{"formula": "Ti2NbO2N3", "sg": "Cmcm", "xc": "r²SCAN, of the electrons alone, at long wavelengths", "refractive index n": 3.049, "birefringence": 0.807}
{"formula": "gold(III) phosphate", "sg": "C2/c", "xc": "r²SCAN, of the electrons alone, at long wavelengths", "refractive index n": 1.966, "birefringence": 0.271}
{"formula": "Be7SiN6", "sg": "P31m", "xc": "r²SCAN, of the electrons alone, at long wavelengths", "refractive index n": 2.093, "birefringence": 0.104}
{"formula": "Li2HfWO6", "sg": "R3", "xc": "r²SCAN, of the electrons alone, at long wavelengths", "refractive index n": 2.173, "birefringence": 0.028}
{"formula": "BeHfF6", "sg": "P1", "xc": "r²SCAN, of the electrons alone, at long wavelengths", "refractive index n": 1.507, "birefringence": 0.031}
{"formula": "NaIO2F2", "sg": "Cmcm", "xc": "r²SCAN, of the electrons alone, at long wavelengths", "refractive index n": 1.613, "birefringence": 0.276}
{"formula": "rhombohedral LaGaO3", "sg": "R-3c", "xc": "r²SCAN, of the electrons alone, at long wavelengths", "refractive index n": 2.156, "birefringence": 0.052}
{"formula": "NaHoTi2O6", "sg": "Pmn21", "xc": "r²SCAN, of the electrons alone, at long wavelengths", "refractive index n": 2.344, "birefringence": 0.109}
{"formula": "hexagonal rubidium hexafluorogermanate", "sg": "P63mc", "experimental value": "Rb2GeF6 (phase not stated): refractive index = 1.3898 (at 589 nm, least principal value)", "xc": "r²SCAN, of the electrons alone, at long wavelengths", "refractive index n": 1.420, "birefringence": 0.009}
{"formula": "LiHgB3O6", "sg": "P21/c", "xc": "HSE06, of the electrons alone, at long wavelengths", "refractive index n": 1.646, "birefringence": 0.216}
{"formula": "SrCaZr2O6", "sg": "P42mc", "xc": "PBEsol, of the electrons alone, at long wavelengths", "refractive index n": 2.159, "birefringence": 0.013}
{"formula": "RbCuO", "sg": "Cmcm", "xc": "r²SCAN, of the electrons alone, at long wavelengths", "refractive index n": 1.916, "birefringence": 0.616}
{"formula": "Be2B3P7O24", "sg": "C222", "xc": "r²SCAN, of the electrons alone, at long wavelengths", "refractive index n": 1.465, "birefringence": 0.009}
{"formula": "NaCl-type strontium telluride", "experimental value": "refractive index = 2.408 (at 589 nm)", "xc": "r²SCAN, of the electrons alone", "refractive index n": 2.305, "birefringence": 0.000}
{"formula": "Pd2TiTe2", "sg": "P-4m2", "xc": "PBEsol, of the electrons alone, at long wavelengths", "refractive index n": 4.714, "birefringence": 0.413}
{"formula": "sodium tribromide", "sg": "R-3m", "xc": "r²SCAN, of the electrons alone, at long wavelengths", "refractive index n": 1.916, "birefringence": 1.003}